DFT results

zinc-blende GaAs (F-43m), B on Ga's site next to interstitial H, charge +1, atom: As with 1 H at 1.54 Å, 1 B at 2.14 Å and 2 Ga at 2.53 Å, 1.5 Å from the defect | r2SCAN ΔSCF (remark: such values missed their lab check; one k-point can split like atoms by about 0.3 eV) | As 3d binding energy shift with respect to the pristine bulk: 1.11 eV | initial-state As 3d binding-energy shift with respect to the pristine crystal: 1.02 eV | final-state term of the As 3d CLS (referenced to the defect-free bulk): 0.09 eV